Relaxed structures from a DFT study of these cases:
- an O vacancy with added H near the interface of Al2O3 on 4H-SiC(0001)
- an O vacancy near the interface of Al2O3 on 4H-SiC(0001)

They can include metastable forms and reference structures, such as a clean host or a free molecule. Learned potentials proposed many of the starting structures, and made any amorphous part.

A periodic cell (Al50C75H5O80Si75, charge +3), relaxed in HSE06:
285
Lattice="11.0974 0 0 -0.4268 11.0892 0 0.2194 0.2714 24.2736" pbc="T T T"
C 8.181 0.791 0.128
C 10.325 3.077 0.231
C 7.316 3.737 0.219
C 4.287 4.43 0.179
C 6.489 6.649 0.229
C 0.446 8.198 0.217
C 8.688 8.906 0.245
C 5.591 9.62 0.184
C 0.062 0.085 0.287
C 5.179 1.511 0.319
C 3.432 7.505 0.273
C 2.592 10.471 0.279
C 2.219 2.33 0.374
C 1.294 5.226 0.37
C 9.467 5.969 0.43
Si 6.489 0.258 0.803
Si 8.61 2.515 0.794
Si 5.612 3.263 0.845
Si 4.745 6.182 0.765
Si 6.902 8.394 0.784
Si 9.008 10.674 0.85
Si 0.465 1.835 0.879
Si 7.736 5.44 0.9
Si 1.712 7.003 0.869
Si 3.927 9.2 0.899
Si 0.881 9.893 0.883
Si 3.496 1.065 0.985
Si 2.642 4.048 1.002
Si 9.921 7.691 0.987
Si 10.714 4.733 1.061
C 6.484 0.292 2.727
C 8.614 2.516 2.728
C 4.75 6.217 2.706
C 6.924 8.432 2.711
C 3.489 1.052 2.832
C 0.508 1.798 2.777
C 5.617 3.264 2.755
C 7.747 5.464 2.788
C 1.768 6.959 2.776
C 9.899 7.698 2.841
C 3.906 9.196 2.778
C 0.931 9.918 2.775
C 9.04 10.66 2.752
C 2.634 4.02 2.852
C 10.736 4.736 2.89
Si 5.203 7.938 3.344
Si 1.772 0.551 3.408
Si 9.888 1.298 3.378
Si 6.908 2.024 3.353
Si 3.929 2.784 3.429
Si 9.014 4.231 3.42
Si 6.034 4.992 3.38
Si 3.065 5.753 3.412
Si 8.18 7.195 3.39
Si 2.203 8.683 3.399
Si 10.319 9.433 3.402
Si 7.334 10.156 3.36
Si 4.361 10.904 3.401
Si 0.93 3.505 3.456
Si 0.082 6.473 3.454
C 1.785 0.547 5.304
C 9.899 1.298 5.285
C 6.909 2.031 5.275
C 3.928 2.772 5.321
C 0.942 3.504 5.338
C 9.038 4.248 5.309
C 6.046 4.995 5.289
C 3.072 5.737 5.314
C 0.092 6.469 5.335
C 8.192 7.201 5.285
C 5.204 7.937 5.265
C 2.214 8.68 5.299
C 10.332 9.429 5.293
C 7.339 10.158 5.273
C 4.354 10.9 5.302
Si 6.491 0.306 5.877
Si 3.492 1.042 5.904
Si 0.509 1.778 5.919
Si 8.616 2.53 5.891
Si 5.638 3.273 5.902
Si 2.652 4.009 5.934
Si 10.753 4.742 5.928
Si 7.76 5.482 5.904
Si 4.776 6.222 5.921
Si 1.797 6.961 5.94
Si 9.9 7.703 5.906
Si 6.915 8.425 5.874
Si 3.922 9.165 5.889
Si 0.939 9.91 5.914
Si 9.053 10.655 5.879
C 6.494 0.305 7.813
C 3.493 1.037 7.808
C 0.519 1.773 7.813
C 8.623 2.543 7.788
C 5.648 3.28 7.809
C 2.661 4.003 7.833
C 10.765 4.747 7.819
C 7.777 5.486 7.797
C 4.782 6.219 7.836
C 1.804 6.955 7.842
C 9.906 7.706 7.793
C 6.925 8.417 7.767
C 3.923 9.165 7.799
C 0.952 9.898 7.814
C 9.068 10.648 7.772
Si 8.248 0.81 8.329
Si 5.643 9.619 8.335
Si 5.187 1.571 8.364
Si 2.222 2.283 8.434
Si 10.341 3.019 8.407
Si 7.351 3.786 8.439
Si 9.482 5.99 8.427
Si 6.5 6.698 8.432
Si 0.509 8.174 8.445
Si 8.624 8.926 8.399
Si 2.647 10.398 8.43
Si -0.32 11.129 8.421
Si 4.364 4.492 8.47
Si 1.378 5.228 8.454
Si 3.506 7.448 8.463
C 8.231 0.811 10.236
C 5.665 9.645 10.247
Si 6.513 0.303 10.347
C 5.21 1.548 10.295
C 2.237 2.274 10.349
C 10.335 3.01 10.291
C 9.498 6.012 10.308
C 6.507 6.705 10.325
C 8.609 8.941 10.289
C -0.317 11.109 10.322
C 7.362 3.804 10.367
C 4.378 4.465 10.405
C 1.39 5.215 10.364
C 3.515 7.475 10.413
C 0.509 8.16 10.351
C 2.653 10.404 10.369
Si 8.627 2.539 10.825
Si 3.505 1.044 10.912
Si 0.509 1.766 10.885
Si 10.747 4.751 10.92
Si 6.928 8.417 10.923
Si 3.979 9.226 10.879
Si 9.05 10.649 10.867
Si 5.691 3.243 10.999
Si 2.653 3.99 10.979
Si 7.833 5.555 11.01
Si 4.817 6.213 10.972
Si 1.781 6.932 10.975
Si 9.879 7.73 10.963
Si 0.94 9.855 10.972
H 0.487 1.738 12.367
O 8.529 2.397 12.474
O 10.654 4.732 12.509
H 4.81 6.207 12.466
O 6.788 8.365 12.549
O 9.024 10.758 12.502
O 3.587 1.088 12.576
O 5.768 2.994 12.639
O 8.021 5.769 12.646
O 1.785 6.87 12.645
O 9.675 7.964 12.617
O 0.925 9.632 12.619
O 4.329 9.557 12.58
O 2.675 3.957 12.676
H 5.199 9.107 12.8
Al 8.02 7.487 13.549
Al 9.523 1.138 13.646
Al 7.156 2.612 13.65
Al 9.455 4.339 13.692
Al 9.995 9.497 13.71
Al 3.429 2.647 13.825
Al 1.673 8.326 13.804
Al 3.935 11.012 13.785
Al 2.475 5.356 13.989
O 10.232 2.719 14.15
O 7.797 1.066 14.421
O 10.401 11.188 14.364
O 7.833 3.922 14.562
O 8.529 8.996 14.598
O 2.592 10.087 14.566
O 4.601 1.553 14.67
O 1.936 1.771 14.664
O 3.78 4.244 14.814
O 2.732 7.038 14.769
O 0.268 8.781 14.832
Al 0.987 11.059 14.864
O 1.165 4.564 15.009
Al 0.586 2.85 15.08
O 9.764 5.441 15.054
O 5.137 10.341 15.079
O 7.533 6.883 15.211
Al 6.624 11.2 15.704
Al 7.928 5.245 15.756
Al 0.084 5.535 16.075
Al 3.828 9.546 16.115
Al 8.063 8.435 16.236
Al 4.68 1.378 16.395
Al 4.383 4.389 16.474
Al 2.765 7.154 16.543
O 10.938 2.404 16.639
O 0.567 10.771 16.602
O 6.195 4.381 16.719
O 0.915 6.924 16.693
Al 0.29 8.633 16.687
O 6.39 1.462 16.775
O 4.469 7.957 16.849
O 2.256 8.895 16.808
O 7.304 10.075 16.87
O 3.484 11.051 17.036
O 4.016 2.781 17.226
O 9.622 8.483 17.156
O 8.885 5.115 17.306
O 3.193 5.527 17.296
Al 0.22 1.01 17.659
Al 6.838 2.983 17.707
O 0.315 4.713 17.691
O 7.239 7.461 17.696
Al 10.018 3.581 17.79
Al 1.895 10.453 17.85
O 8.517 2.656 18.109
Al 5.584 7.766 18.242
O 1.869 1.106 18.381
Al 8.623 6.541 18.373
Al 1.848 5.169 18.483
O 9.628 11.205 18.538
O 0.541 9.097 18.587
Al 3.256 2.143 18.699
Al 7.074 10.316 18.675
O 5.497 9.483 18.865
Al 9.854 9.145 19.016
O 10.668 2.537 19.187
O 2.34 3.572 19.268
O 2.66 9.985 19.338
Al 9.117 1.436 19.41
O 6.142 3.476 19.354
O 9.804 7.286 19.432
O 7.34 0.826 19.508
O 4.597 1.174 19.479
O 5.329 6.463 19.536
O 8.129 9.309 19.609
O 1.662 6.458 19.703
Al 4.269 10.446 19.695
O 8.115 5.54 19.75
Al 1.741 8.434 19.854
Al 6.461 5.134 19.968
Al 0.972 2.848 20.175
Al 5.904 2.06 20.465
O 3.348 8.14 20.62
Al 9.417 6.313 20.931
O 10.17 9.733 20.907
O 1.512 1.374 21.055
Al 4.396 6.908 21.102
O 9.605 1.176 21.197
O 0.62 4.206 21.198
Al 8.499 9.198 21.413
O 4.491 10.322 21.447
Al 11.14 0.263 21.504
Al 1.489 5.823 21.456
O 1.334 9.117 21.529
O 4.404 2.557 21.593
O 3.4 5.474 21.613
O 11.011 6.854 21.747
O 8.266 7.416 21.714
O 7.197 2.345 21.782
O 6.435 5.152 21.79
O 5.718 7.885 21.863
O 9.222 4.717 22.017
O 7.258 10.377 21.968
Al 3.002 9.331 22.064
Al 2.976 1.442 22.152
Al 8.253 0.954 22.393
Al 7.646 3.964 22.527
Al 5.745 9.605 22.494
Al 3.939 4.07 22.624
Al 6.878 6.793 22.576
Al -0.005 8.511 22.564
Al 10.807 4.245 22.759
O 0.386 0.353 23.148
O 3.518 8.038 23.133
O 9.376 9.153 23.116
O 2.754 10.962 23.055
O 2.615 2.822 23.194
O 1.219 5.267 23.234
H 5.372 1.778 23.498
H 9.735 6.292 23.615

A periodic cell (Al50C75H5O80Si75, charge +2, net moment 1 μB), relaxed in HSE06:
285
Lattice="11.0974 0 0 -0.4268 11.0892 0 0.2194 0.2714 24.2736" pbc="T T T"
C 8.171 0.793 0.126
C 10.319 3.077 0.227
C 7.308 3.741 0.215
C 4.276 4.433 0.179
C 6.479 6.651 0.228
C 0.436 8.202 0.213
C 8.678 8.909 0.245
C 5.58 9.623 0.183
C 0.053 0.086 0.287
C 5.169 1.513 0.318
C 3.423 7.509 0.275
C 2.583 10.474 0.279
C 2.209 2.332 0.373
C 1.285 5.229 0.367
C 9.457 5.972 0.429
Si 6.479 0.261 0.805
Si 8.602 2.517 0.792
Si 5.602 3.265 0.844
Si 4.734 6.185 0.767
Si 6.891 8.397 0.786
Si 0.455 1.836 0.883
Si 7.727 5.443 0.901
Si 1.701 7.007 0.869
Si 3.916 9.204 0.902
Si 0.871 9.896 0.887
Si 8.998 10.677 0.851
Si 3.486 1.069 0.986
Si 2.631 4.05 1.003
Si 9.911 7.694 0.987
Si 10.704 4.735 1.057
C 6.472 0.294 2.724
C 8.604 2.518 2.724
C 4.737 6.222 2.706
C 6.911 8.435 2.708
C 3.475 1.056 2.831
C 0.496 1.8 2.779
C 5.604 3.267 2.751
C 7.735 5.467 2.787
C 1.754 6.963 2.776
C 9.886 7.703 2.841
C 3.893 9.201 2.777
C 0.918 9.922 2.778
C 9.028 10.664 2.751
C 2.621 4.021 2.851
C 10.723 4.737 2.887
Si 5.19 7.944 3.346
Si 1.76 0.555 3.415
Si 9.875 1.3 3.386
Si 6.897 2.027 3.354
Si 3.917 2.786 3.432
Si 9.001 4.232 3.424
Si 6.021 4.994 3.38
Si 3.051 5.756 3.412
Si 8.166 7.2 3.394
Si 2.19 8.687 3.405
Si 10.306 9.438 3.409
Si 7.322 10.16 3.363
Si 4.348 10.908 3.405
Si 0.915 3.507 3.459
Si 0.066 6.474 3.456
C 1.772 0.552 5.309
C 9.885 1.301 5.291
C 6.897 2.034 5.265
C 3.914 2.775 5.32
C 0.925 3.506 5.338
C 9.021 4.247 5.311
C 6.031 4.997 5.283
C 3.055 5.739 5.309
C 0.072 6.47 5.335
C 8.173 7.207 5.288
C 5.189 7.947 5.262
C 2.199 8.683 5.302
C 10.315 9.435 5.3
C 7.326 10.162 5.267
C 4.339 10.905 5.295
Si 6.476 0.309 5.883
Si 3.483 1.045 5.918
Si 0.495 1.781 5.933
Si 8.597 2.526 5.907
Si 5.628 3.271 5.905
Si 2.634 4.009 5.933
Si 10.734 4.741 5.935
Si 7.743 5.485 5.904
Si 4.761 6.229 5.909
Si 1.778 6.962 5.938
Si 9.882 7.708 5.911
Si 6.896 8.44 5.885
Si 3.909 9.177 5.901
Si 0.924 9.915 5.923
Si 9.031 10.662 5.897
C 6.477 0.311 7.774
C 3.489 1.043 7.816
C 0.507 1.778 7.828
C 8.601 2.533 7.8
C 5.636 3.276 7.804
C 2.639 4.003 7.829
C 10.741 4.741 7.826
C 7.758 5.492 7.794
C 4.765 6.228 7.809
C 1.781 6.952 7.832
C 9.888 7.709 7.797
C 6.899 8.439 7.778
C 3.909 9.178 7.806
C 0.934 9.905 7.819
C 9.039 10.662 7.79
Si 8.181 0.804 8.388
Si 5.204 1.547 8.397
Si 2.219 2.276 8.449
Si 10.311 3.009 8.429
Si 7.34 3.784 8.435
Si 4.35 4.499 8.43
Si 9.462 5.99 8.427
Si 6.478 6.712 8.411
Si 3.485 7.455 8.445
Si 0.495 8.179 8.443
Si 8.606 8.937 8.399
Si 5.624 9.674 8.381
Si 2.633 10.411 8.447
Si -0.344 11.133 8.43
Si 1.353 5.226 8.456
C 8.184 0.809 10.28
C 5.21 1.563 10.294
C 10.305 2.995 10.319
C 4.357 4.493 10.338
C 9.475 6.008 10.307
C 6.482 6.718 10.306
C 0.495 8.161 10.347
C 8.597 8.945 10.299
C 5.627 9.669 10.283
C 10.762 11.112 10.327
C 2.237 2.273 10.38
C 7.353 3.814 10.364
C 1.355 5.206 10.372
C 3.479 7.46 10.362
C 2.638 10.415 10.379
Si 6.482 0.312 10.843
Si 6.896 8.439 10.829
Si 3.532 1.052 10.949
Si 0.502 1.763 10.905
Si 8.589 2.525 10.888
Si 5.661 3.282 10.904
Si 2.654 4.005 10.95
Si 10.709 4.734 10.936
Si 4.781 6.227 10.924
Si 9.871 7.721 10.947
Si 3.94 9.187 10.921
Si 9.029 10.67 10.877
Si 7.802 5.564 11.003
Si 1.767 6.925 10.964
Si 0.926 9.864 10.969
H 0.508 1.713 12.383
H 4.79 6.219 12.419
O 10.566 4.7 12.521
O 9.028 10.734 12.518
O 3.753 1.103 12.643
O 8.447 2.434 12.554
O 5.665 3.194 12.589
O 2.821 4.019 12.643
O 7.933 5.809 12.628
O 1.792 6.86 12.635
O 9.684 7.923 12.607
O 6.853 8.357 12.554
O 4.1 9.309 12.562
O 0.88 9.628 12.617
H 5.987 8.619 12.913
Al 4.096 2.992 13.57
Al 8.146 7.379 13.584
Al 3.94 10.74 13.559
Al 9.515 1.079 13.699
Al 9.444 4.129 13.718
Al 10.046 9.462 13.699
Al 6.948 2.507 13.803
Al 1.735 8.345 13.78
Al 2.523 5.391 13.966
O 10.327 2.617 14.148
O 10.396 11.119 14.4
O 7.854 1.024 14.503
O 7.803 3.843 14.588
O 8.571 8.916 14.59
O 2.593 10.028 14.557
O 5.177 2.028 14.65
O 3.947 4.435 14.752
O 2.759 7.06 14.755
O 0.298 8.726 14.822
O 1.996 1.623 14.869
Al 0.99 11.035 14.906
O 1.25 4.524 14.986
O 5.07 10.474 15.028
Al 0.702 2.773 15.089
O 9.785 5.292 15.057
O 7.588 6.818 15.227
Al 6.612 11.203 15.742
Al 7.958 5.168 15.773
Al 0.136 5.482 16.034
Al 3.785 9.594 16.075
Al 8.083 8.398 16.237
Al 4.71 1.437 16.251
Al 4.444 4.423 16.454
Al 2.789 7.165 16.521
O 10.935 2.393 16.641
O 0.524 10.685 16.633
O 0.937 6.897 16.671
Al 0.301 8.613 16.678
O 6.243 4.372 16.755
O 4.494 8.011 16.808
O 2.265 8.894 16.828
O 6.378 1.394 16.872
O 7.287 10.028 16.855
O 3.437 11.134 16.938
O 4.027 2.805 17.155
O 9.631 8.455 17.166
O 8.916 5.105 17.327
O 3.237 5.547 17.285
Al 0.205 0.977 17.625
Al 6.836 2.943 17.732
O 0.356 4.688 17.667
O 7.244 7.447 17.694
Al 10.037 3.574 17.782
Al 1.895 10.46 17.836
O 8.524 2.651 18.111
Al 5.59 7.786 18.217
O 1.85 1.101 18.363
Al 8.631 6.528 18.371
Al 1.877 5.167 18.458
O 9.614 11.207 18.539
Al 3.265 2.128 18.611
O 0.544 9.069 18.609
Al 7.087 10.321 18.671
O 5.506 9.493 18.866
Al 9.862 9.119 19.021
O 10.659 2.556 19.208
O 2.366 3.558 19.235
O 2.684 9.984 19.306
Al 9.123 1.446 19.415
O 6.136 3.474 19.367
O 9.803 7.273 19.441
O 7.348 0.822 19.523
O 4.589 1.185 19.467
O 5.328 6.474 19.519
O 8.134 9.301 19.608
O 1.681 6.446 19.694
Al 4.281 10.462 19.69
O 8.11 5.541 19.756
Al 1.752 8.434 19.845
Al 6.456 5.138 19.957
Al 0.997 2.842 20.147
Al 5.886 2.065 20.474
O 3.349 8.145 20.622
Al 9.414 6.307 20.935
O 10.169 9.727 20.918
O 1.51 1.368 21.049
Al 4.399 6.908 21.083
O 9.602 1.172 21.204
O 0.646 4.194 21.192
Al 1.493 5.819 21.443
Al 8.494 9.196 21.414
O 4.488 10.33 21.444
Al 11.138 0.265 21.503
O 1.338 9.126 21.52
O 4.401 2.554 21.604
O 3.406 5.476 21.609
O 11.016 6.856 21.741
O 8.265 7.413 21.721
O 7.19 2.346 21.786
O 6.433 5.155 21.785
O 5.714 7.886 21.858
O 9.231 4.709 22.012
O 7.251 10.373 21.968
Al 2.968 1.443 22.148
Al 3.001 9.336 22.063
Al 8.245 0.952 22.39
Al 7.646 3.966 22.523
Al 5.738 9.604 22.494
Al 3.932 4.071 22.625
Al 6.871 6.793 22.575
Al -0.008 8.52 22.552
Al 10.82 4.23 22.748
O 0.387 0.354 23.148
O 3.515 8.047 23.135
O 9.367 9.157 23.117
O 2.751 10.964 23.055
O 2.604 2.823 23.192
O 1.219 5.266 23.229
H 5.361 1.78 23.498
H 9.727 6.292 23.614

A periodic cell (Al50C75H5O80Si75, charge +1), relaxed in HSE06:
285
Lattice="11.0974 0 0 -0.4268 11.0892 0 0.2194 0.2714 24.2736" pbc="T T T"
C 8.172 0.784 0.124
C 10.317 3.07 0.227
C 7.306 3.731 0.218
C 4.277 4.424 0.18
C 6.481 6.641 0.227
C 0.433 8.191 0.214
C 8.676 8.898 0.246
C 5.582 9.613 0.182
C 0.051 0.076 0.286
C 5.169 1.503 0.318
C 3.423 7.5 0.271
C 2.582 10.464 0.273
C 2.209 2.323 0.372
C 1.284 5.22 0.37
C 9.455 5.962 0.43
Si 6.48 0.251 0.807
Si 8.6 2.507 0.797
Si 5.601 3.255 0.849
Si 4.734 6.176 0.77
Si 6.891 8.386 0.791
Si 0.454 1.827 0.882
Si 7.725 5.434 0.907
Si 1.701 6.998 0.871
Si 3.917 9.193 0.901
Si 0.87 9.885 0.885
Si 8.996 10.666 0.855
Si 3.486 1.057 0.985
Si 2.631 4.041 1.005
Si 9.908 7.684 0.991
Si 10.702 4.726 1.061
C 6.469 0.282 2.725
C 8.599 2.508 2.726
C 4.736 6.21 2.707
C 6.907 8.423 2.712
C 3.473 1.044 2.828
C 0.491 1.789 2.776
C 5.602 3.255 2.753
C 7.731 5.456 2.792
C 1.752 6.952 2.775
C 9.881 7.691 2.843
C 3.891 9.188 2.775
C 0.915 9.91 2.774
C 9.022 10.652 2.752
C 2.619 4.011 2.85
C 10.719 4.727 2.889
Si 1.757 0.543 3.413
Si 9.87 1.288 3.388
Si 6.892 2.014 3.364
Si 3.914 2.774 3.435
Si 8.997 4.221 3.431
Si 6.017 4.982 3.39
Si 3.05 5.746 3.418
Si 8.161 7.188 3.405
Si 5.187 7.931 3.356
Si 2.189 8.676 3.407
Si 10.301 9.426 3.411
Si 7.317 10.146 3.372
Si 4.345 10.895 3.409
Si 0.913 3.496 3.46
Si 0.064 6.465 3.46
C 1.766 0.54 5.301
C 9.876 1.287 5.287
C 6.887 2.017 5.273
C 3.909 2.763 5.317
C 0.922 3.496 5.335
C 9.015 4.234 5.316
C 6.026 4.983 5.292
C 3.053 5.729 5.313
C 0.069 6.461 5.335
C 8.166 7.195 5.297
C 5.184 7.929 5.27
C 2.196 8.672 5.3
C 10.306 9.423 5.296
C 7.316 10.146 5.273
C 4.333 10.89 5.296
Si 6.466 0.289 5.901
Si 3.477 1.032 5.918
Si 0.487 1.768 5.925
Si 8.588 2.511 5.914
Si 5.619 3.257 5.919
Si 2.633 3.999 5.938
Si 10.731 4.732 5.936
Si 7.736 5.472 5.921
Si 4.758 6.214 5.934
Si 1.776 6.953 5.946
Si 9.875 7.696 5.92
Si 6.886 8.424 5.911
Si 3.907 9.161 5.913
Si 0.916 9.902 5.92
Si 9.021 10.648 5.902
C 6.461 0.284 7.79
C 3.478 1.031 7.805
C 0.494 1.765 7.807
C 8.589 2.515 7.803
C 5.625 3.258 7.813
C 2.638 3.993 7.827
C 10.739 4.733 7.819
C 7.751 5.476 7.806
C 4.761 6.208 7.835
C 1.78 6.945 7.834
C 9.88 7.698 7.799
C 6.885 8.42 7.802
C 3.904 9.16 7.809
C 0.921 9.891 7.804
C 9.025 10.646 7.787
Si 8.165 0.78 8.398
Si 5.192 1.529 8.412
Si 2.204 2.268 8.431
Si 10.306 3 8.411
Si 9.457 5.979 8.434
Si 0.488 8.168 8.446
Si 8.592 8.921 8.423
Si 5.609 9.645 8.437
Si 2.622 10.392 8.433
Si 10.74 11.121 8.417
Si 7.324 3.769 8.45
Si 4.346 4.477 8.469
Si 1.355 5.218 8.454
Si 6.476 6.694 8.458
Si 3.485 7.445 8.471
C 8.156 0.782 10.288
C 5.188 1.529 10.297
C 2.206 2.268 10.338
C 10.302 2.995 10.289
C 9.48 5.998 10.309
C 0.495 8.155 10.346
C 8.586 8.93 10.303
C 5.604 9.636 10.344
C 2.615 10.4 10.331
C 10.743 11.107 10.305
C 7.337 3.786 10.369
C 4.353 4.457 10.391
C 1.365 5.203 10.356
C 6.487 6.683 10.351
C 3.483 7.449 10.386
Si 8.593 2.507 10.832
Si 6.446 0.277 10.867
Si 3.484 1.034 10.894
Si 0.483 1.756 10.874
Si 10.73 4.733 10.916
Si 0.918 9.871 10.945
Si 9.016 10.648 10.875
Si 5.653 3.223 10.989
Si 2.634 3.979 10.965
Si 7.819 5.526 11.023
Si 4.782 6.205 10.97
Si 1.772 6.92 10.967
Si 9.869 7.723 10.955
Si 6.892 8.407 10.978
Si 3.898 9.19 10.988
H 6.349 0.282 12.393
H 0.469 1.723 12.355
O 8.52 2.432 12.495
O 10.672 4.7 12.505
H 4.755 6.184 12.465
O 9.065 10.753 12.515
O 3.558 1.085 12.561
O 5.736 3.032 12.642
O 1.822 6.877 12.638
O 9.739 7.924 12.613
O 6.917 8.283 12.577
O 3.797 9.382 12.63
O 0.877 9.685 12.602
O 2.683 3.953 12.66
O 8.084 5.677 12.666
Al 9.411 4.308 13.636
Al 8.12 7.471 13.556
Al 9.543 1.123 13.664
Al 7.118 2.577 13.653
Al 1.907 8.452 13.706
Al 10.118 9.486 13.67
Al 3.981 10.909 13.665
Al 3.484 2.628 13.778
Al 2.516 5.388 13.944
O 10.242 2.713 14.149
O 10.434 11.196 14.387
O 7.84 1.067 14.454
O 4.664 1.535 14.618
O 7.81 3.881 14.588
O 8.666 8.965 14.606
O 2.623 10.155 14.648
O 1.971 1.783 14.676
O 2.825 7.059 14.747
O 3.811 4.245 14.784
O 0.411 8.812 14.794
Al 1.021 11.069 14.865
Al 0.613 2.861 15.046
O 1.206 4.577 14.98
O 9.774 5.385 15.04
O 5.158 10.33 15.084
O 7.598 6.88 15.225
Al 7.968 5.228 15.734
Al 6.634 11.184 15.688
Al 0.118 5.536 16.021
Al 3.842 9.565 16.099
Al 8.126 8.435 16.216
Al 4.691 1.353 16.336
Al 4.393 4.378 16.442
Al 2.806 7.155 16.51
O 10.972 2.407 16.63
Al 0.347 8.64 16.629
O 0.595 10.758 16.611
O 6.19 4.377 16.735
O 0.948 6.921 16.658
O 6.393 1.442 16.778
O 2.292 8.887 16.843
O 4.499 7.966 16.851
O 7.34 10.068 16.859
O 3.514 11.055 17.075
O 4.024 2.761 17.186
O 9.678 8.493 17.151
O 8.888 5.101 17.306
O 3.214 5.524 17.281
Al 0.24 0.994 17.622
Al 6.842 2.969 17.68
O 0.325 4.722 17.659
O 7.275 7.471 17.704
Al 10.032 3.581 17.76
Al 1.918 10.444 17.863
O 8.527 2.647 18.081
Al 5.613 7.77 18.225
O 1.87 1.106 18.391
Al 1.858 5.173 18.449
Al 8.634 6.52 18.364
O 9.653 11.221 18.537
O 0.568 9.091 18.602
Al 3.271 2.135 18.658
Al 7.102 10.317 18.657
O 5.527 9.484 18.872
Al 9.883 9.12 18.989
O 10.656 2.575 19.197
O 2.354 3.569 19.242
Al 9.132 1.448 19.393
O 6.159 3.468 19.35
O 9.812 7.272 19.425
O 2.672 10 19.369
O 7.359 0.823 19.505
O 4.605 1.183 19.488
O 5.351 6.46 19.527
O 8.165 9.319 19.601
O 1.671 6.445 19.697
Al 4.292 10.455 19.681
O 8.129 5.527 19.751
Al 1.76 8.426 19.846
Al 6.474 5.124 19.954
Al 0.988 2.845 20.149
Al 5.913 2.06 20.459
O 3.366 8.127 20.607
Al 9.421 6.304 20.925
O 10.19 9.72 20.929
O 1.509 1.374 21.056
Al 4.412 6.895 21.082
O 9.606 1.171 21.191
O 0.639 4.193 21.197
Al 1.492 5.816 21.445
Al 8.508 9.195 21.403
O 4.503 10.317 21.441
Al 11.14 0.266 21.499
O 1.35 9.082 21.53
O 4.408 2.558 21.6
O 3.408 5.469 21.609
O 11.008 6.843 21.743
O 8.267 7.409 21.703
O 7.199 2.34 21.783
O 6.443 5.147 21.782
O 5.721 7.876 21.861
O 9.228 4.706 22.016
Al 3.015 9.323 22.049
O 7.262 10.368 21.963
Al 2.979 1.439 22.144
Al 8.255 0.947 22.387
Al 7.648 3.958 22.528
Al 5.749 9.596 22.492
Al 3.934 4.065 22.626
Al 6.882 6.787 22.574
Al -0.01 8.512 22.553
Al 10.816 4.233 22.753
O 2.752 10.956 23.045
O 0.373 0.337 23.146
O 3.519 8.037 23.131
O 9.363 9.139 23.118
O 2.609 2.814 23.191
O 1.22 5.261 23.23
H 5.364 1.771 23.498
H 9.722 6.284 23.616
